First-principles data

We ran r2SCAN on YIrAl in P-62m, #189 (remark: doubtful: it includes the strain energy of another functional's geometry) and found that its formation energy is -1.00 eV per atom.
When CBrN in I4mm, #107 is calculated with PET-MAD-S 1.6+D3(BJ) (machine-learned potential), the volume is 26.0 Å³ per atom.
When TiTa4Mo in F-43m, #216 is calculated with PBEsol, the bulk modulus is 188 GPa.
We ran r2SCAN on GaAl6P7 in R3m, #160 and found that its hole mass (harmonic mean over directions) is 0.378 m_e.
We ran r2SCAN on NaAg3HfS4 in P-43m, #215 (remark: without LO-TO splitting) and found that its highest zone-center phonon is 369 cm⁻¹.
When GaAlSTeSe in P1, #1 (-1.5% biaxial strain in the (100) plane) is calculated with B3PW91, the theoretical band gap is 3.19 eV.
We ran PBEsol on BaAgNiAl5 in Imm2, #44 and found that its density of states within about 0.2 eV of the Fermi level is 0.306 states/eV per atom.
We ran HSE06 on Al2B3As3Sb2 in Imm2, #44 (remark: doubtful: it includes the strain energy of another functional's geometry) and found that its formation energy is 0.10 eV per atom.